First-principles data

formula  symmetry  system  theory  remark  result
AlCNSi  No. 156  under biaxial strain of +2.4% in the (0001) plane  CHGNet 0.3.0+D3(BJ) (machine-learned potential)  -  strain energy 12.79 meV/atom; mean in-plane stress σ∥ (positive = tensile) 7.586 GPa
Cd2MgS3  No. 164  under biaxial strain of -1% in the (0001) plane  PET-OMAD-S (machine-learned potential)  -  strain energy 1.631 meV/atom; mean in-plane stress σ∥ (positive = tensile) -1.396 GPa
copper(I) tetracyanoborate (CuBC4N4)  No. 215  uniaxial [001] strain of -4.5%, laterally clamped  r2SCAN  -  strain energy 7.642 meV/atom; applied uniaxial stress (σ > 0 for tension) -3.532 GPa
AgCuIn2Te4  No. 121  under biaxial strain of +2% in the (001) plane  PET-OMat-S (machine-learned potential)  -  strain energy 3.482 meV/atom; mean in-plane stress σ∥ (positive = tensile) 0.837 GPa
CdZn3O4  R3m  -2.4% biaxial strain in the (11-20) plane  r2SCAN  doubtful: two programs disagree under PBEsol  strain energy 8.362 meV/atom
CaO3Sr2  No. 164  +1% equibiaxial strain in (0001), other strain components zero  PET-OMat-S (machine-learned potential)  -  strain energy 2.172 meV/atom; mean in-plane stress σ∥ (positive = tensile) 2.085 GPa
SnSTe  I212121  -3% uniaxial strain along [100], other dimensions held  SevenNet-l3i5+D3(BJ) (machine-learned potential)  doubtful: it relaxed to a cell whose proportions differ from the given one's by over 8%  strain energy 2.808 meV/atom; applied uniaxial stress (σ > 0 for tension) -0.890 GPa
ordered Ga0.5Al0.5N  No. 31  under biaxial strain of -1.5% in the (001) plane  PET-OMat-S (machine-learned potential)  -  strain energy 6.957 meV/atom; mean in-plane stress σ∥ (positive = tensile) -6.811 GPa
inverse perovskite NSbSr3  -  -3% equibiaxial strain in (001), other strain components zero  AM05  -  strain energy 21.39 meV/atom; mean in-plane stress σ∥ (positive = tensile) -4.415 GPa
ScAlN2  P4/mmm  +1.2% biaxial strain in the (001) plane  SCAN  -  strain energy 4.050 meV/atom; mean in-plane stress σ∥ (positive = tensile) 5.240 GPa
O4SnW  No. 52  under biaxial strain of +1% in the (001) plane  r2SCAN  -  strain energy 1.361 meV/atom; mean in-plane stress σ∥ (positive = tensile) 1.580 GPa
Y2SiMoO8  I-4  +2.4% biaxial strain in the (001) plane  SevenNet-0+D3(BJ) (machine-learned potential)  -  strain energy 11.27 meV/atom; mean in-plane stress σ∥ (positive = tensile) 6.172 GPa
ordered AlAs0.8Sb0.2  No. 119  +1% uniaxial strain parallel to [001]  GFN1-xTB (tight binding)  -  strain energy 0.316 meV/atom; applied uniaxial stress (σ > 0 for tension) 0.464 GPa
L10 PtV  -  uniaxial [001] strain of +2%, laterally clamped  MEAM (force field)  -  strain energy 8.414 meV/atom; applied uniaxial stress (σ > 0 for tension) 8.773 GPa
BrClH2K4  No. 10  under biaxial strain of -3% in the (001) plane  r2SCAN+D4  -  strain energy 4.519 meV/atom; mean in-plane stress σ∥ (positive = tensile) -0.892 GPa
Ti3Ir2Pt  P4/mmm  -1.2% biaxial strain in the (001) plane  PET-OMAD-S (machine-learned potential)  -  strain energy 4.258 meV/atom; mean in-plane stress σ∥ (positive = tensile) -3.930 GPa
ordered Sn0.5Ge0.5  No. 156  under biaxial strain of +0.75% in the (11-20) plane  MACE-MPA-0+D3(BJ) (machine-learned potential)  -  strain energy 0.985 meV/atom; mean in-plane stress σ∥ (positive = tensile) 0.744 GPa
tetrapalladium sulfide (Pd4S)  No. 114  +1.2% uniaxial strain parallel to [100]  PET-OMat-S (machine-learned potential)  -  strain energy 0.816 meV/atom; applied uniaxial stress (σ > 0 for tension) 1.448 GPa
zinc telluride (ZnTe)  No. 181  under biaxial strain of +2.4% in the (11-20) plane  PBEsol  -  strain energy 8.688 meV/atom; mean in-plane stress σ∥ (positive = tensile) 2.361 GPa
Pd2Ta3  No. 139  +2% equibiaxial strain in (001), other strain components zero  EAM (force field)  -  strain energy 15.19 meV/atom; mean in-plane stress σ∥ (positive = tensile) 6.728 GPa
CdSnZn2Te4  I-4  +1.5% uniaxial strain along [001]  PBEsol  -  strain energy 0.395 meV/atom; applied uniaxial stress (σ > 0 for tension) 0.260 GPa
AsCu3S4  No. 215  under biaxial strain of +2.4% in the (001) plane  HSE06  -  strain energy 5.630 meV/atom; mean in-plane stress σ∥ (positive = tensile) 1.992 GPa
ordered Si0.5Ge0.5  No. 4  uniaxial [100] strain of -3%, laterally clamped  PBEsol  -  strain energy 10.26 meV/atom; applied uniaxial stress (σ > 0 for tension) -5.912 GPa
AlLaTe2  No. 6  -1.2% uniaxial strain parallel to [001]  r2SCAN  -  strain energy 1.229 meV/atom; applied uniaxial stress (σ > 0 for tension) -1.123 GPa
Mo3S3Se2Te  Cm  -1.5% biaxial strain in the (001) plane  r2SCAN+D3(BJ)  -  strain energy 6.705 meV/atom; mean in-plane stress σ∥ (positive = tensile) -3.649 GPa
BiK2S4Y  No. 10  +2.25% uniaxial strain parallel to [100]  r2SCAN  -  strain energy 3.150 meV/atom; applied uniaxial stress (σ > 0 for tension) 1.701 GPa
Al3As2Sb  I-4m2  +1.5% biaxial strain in the (110) plane  r2SCAN  -  strain energy 3.659 meV/atom; mean in-plane stress σ∥ (positive = tensile) 1.543 GPa
ordered Mg0.2Zn0.8O  No. 139  +1.5% equibiaxial strain in (100), other strain components zero  rigid-ion Morse (force field)  -  strain energy 5.469 meV/atom; mean in-plane stress σ∥ (positive = tensile) 6.139 GPa
Cu2ZnSnS4  I-4  +3.6% biaxial strain in the (001) plane  r2SCAN  -  strain energy 12.92 meV/atom; mean in-plane stress σ∥ (positive = tensile) 2.812 GPa
ordered In0.2Ga0.8P  No. 160  -1% uniaxial strain parallel to [0001]  GFN1-xTB (tight binding)  -  strain energy 0.881 meV/atom; applied uniaxial stress (σ > 0 for tension) -1.230 GPa
GeNbRh  No. 216  +1.5% uniaxial strain parallel to [110]  PBEsol  -  strain energy 2.414 meV/atom; applied uniaxial stress (σ > 0 for tension) 3.185 GPa
β-CCuNS  No. 186  under biaxial strain of +0.5% in the (10-10) plane  optPBE-vdW  -  strain energy 0.249 meV/atom; mean in-plane stress σ∥ (positive = tensile) 0.542 GPa